Simulation summary

At the PBE level, BiIn₂ in P6₃/mmc, No. 194 shows a density of states within about 0.2 eV of the Fermi level of 0.426 states/eV per atom.
At the optB88-vdW level, a 2D form of MoTaS₄ in Pm, No. 6 (1 layer thick) (remark: doubtful: the average over energy may be far from the value at the Fermi level itself, and can even change the other way) shows a density of states within about 0.2 eV of the Fermi level of 0.433 states/eV per atom.
According to PBEsol, Fe₄ZrBaP₄ in C2/m, No. 12 has a density of states within about 0.2 eV of the Fermi level of 0.625 states/eV per atom.
According to PBE, a (112̄0)-oriented surface of ordered Hf₀.₅Ti₀.₅Sb₀.₅P₀.₅ in P6₃mc, No. 186 (5.6 Å thick film) (remark: doubtful) has a density of states within about 0.2 eV of the Fermi level of 0.392 states/eV per atom.
According to PBE, the (100) surface of TaWMo in Fmm2 (7.9 Å film) has a density of states within about 0.2 eV of the Fermi level of 0.976 states/eV per atom.
At the PBE level, the (100) surface of LaAuAl3 in I4mm (4.4 Å film) shows a density of states within about 0.2 eV of the Fermi level of 0.607 states/eV per atom.
According to LDA, a (010)-oriented surface of Ir₅Ru in C2/m, No. 12 (12.1 Å thick film) has a density of states within about 0.2 eV of the Fermi level of 1.146 states/eV per atom.
At the r2SCAN level, a (100)-oriented surface of WTa in Cmmm, No. 65 (9.6 Å thick film) shows a density of states within about 0.2 eV of the Fermi level of 1.143 states/eV per atom.
According to LDA, the (11-20) surface of IrCoNiSi6 in P3m1 (7.7 Å film) has a density of states within about 0.2 eV of the Fermi level of 0.358 states/eV per atom.
According to PBE, L12 Ir₃Zr has a density of states within about 0.2 eV of the Fermi level of 0.710 states/eV per atom and a mean Fermi velocity of 4.996 10⁵ m/s.
According to optB88-vdW, Ag2CuSn in Pmn21 has a density of states within about 0.2 eV of the Fermi level of 0.266 states/eV per atom.
According to LDA, a (100)-oriented surface of Pd₂SrP₂ in I4/mmm, No. 139 (6.3 Å thick film) (remark: doubtful) has a density of states within about 0.2 eV of the Fermi level of 0.480 states/eV per atom.
At the r2SCAN level, a (101̄0)-oriented surface of hexagonal rhodium monoboride (11.6 Å thick film) shows a density of states within about 0.2 eV of the Fermi level of 0.183 states/eV per atom.
At the PBE level, a (0001)-oriented surface of ordered W₀.₂₅Mo₀.₇₅ in R3̄m, No. 166 (3.7 Å thick film) shows a density of states within about 0.2 eV of the Fermi level of 1.463 states/eV per atom.
According to r2SCAN, KNaGe7 in P3m1 (remark: doubtful) has a density of states within about 0.2 eV of the Fermi level of 0.270 states/eV per atom.
At the PBE+D3(BJ) level, a (112̄0)-oriented surface of rhombohedral bismuth in R3̄m, No. 166 (11.3 Å thick film) (remark: doubtful) shows a density of states within about 0.2 eV of the Fermi level of 0.124 states/eV per atom.